Task: estimate the DFT (r2SCAN) result for ScMg<sub>3</sub>Pt<sub>4</sub> in #51.
Answer: avg. Bader vol. (Sc) 9.6 Å^3, avg. Bader vol. (Mg) 5.2 Å^3 and avg. Bader vol. (Pt) 25.9 Å^3

Q: What does DFT (r2SCAN) give for SrCd<sub>3</sub>O<sub>4</sub> in #65?
A: The avg. Bader vol. (Sr) is 15.0 Å^3, the avg. Bader vol. (Cd) is 14.7 Å^3 and the avg. Bader vol. (O) is 13.1 Å^3.

Task: estimate the r²SCAN+U+rVV10 result for NaPbCu<sub>2</sub>Cl<sub>6</sub> in #1.
Answer: avg. Bader vol. (Na) 9.9 Å^3, avg. Bader vol. (Pb) 24.5 Å^3, avg. Bader vol. (Cu) 11.5 Å^3 and avg. Bader vol. (Cl) 27.6 Å^3

Task: estimate the DFT (r2SCAN) result for YSc<sub>2</sub>S<sub>2</sub> in #166.
Answer: avg. Bader vol. (Y) 14.7 Å^3, avg. Bader vol. (Sc) 19.9 Å^3 and avg. Bader vol. (S) 25.6 Å^3